Mo (Im-3m), interstitial C paired with Mg substituting for Mo, 108-site supercell, 1.97 Å apart, sharing 4 host neighbours, C beside 5 Mo
functional: PBEsol on rescaled r2SCAN geometries
remark: not checked against measurements; the interaction reaches far, so further shells and periodic images may matter
binding energy (positive for attraction): 0.188 eV